DFT results

4H-silicon carbide, pair made of a substitutional aluminum impurity at the silicon site and a carbon-on-silicon antisite, 4H polytype, charge 0, spin 1/2, on the quasi-cubic site of Si and the quasi-cubic site of Si, about C1 symmetry, nucleus: C with 4 C at 1.59 to 1.68 Å, part of the defect, 1.59 Å from the atom with the most spin / HSE06 / ¹³C Fermi contact term a -18.0 MHz / axial component b of the carbon-13 hyperfine tensor (A∥ = a + 2b) 1.13 MHz / site spin magnetisation (Voronoi-cell integration) -0.003 electrons / atomic s spin population ρ_s (PAW sphere) -0.003 electrons / PAW-sphere p spin population of the atom -0.006 electrons
cubic diamond (carbon), substitutional sodium impurity, charge 0, spin 3/2, about Td symmetry, nucleus: C with 3 C at 1.48 Å and 1 Na at 1.90 Å, with the most spin, mean of 4 alike / PBEsol on HSE06 geometries / ¹³C Fermi contact term a 17.5 MHz / axial component b of the carbon-13 hyperfine tensor (A∥ = a + 2b) 19.6 MHz / site spin magnetisation (Voronoi-cell integration) 0.472 electrons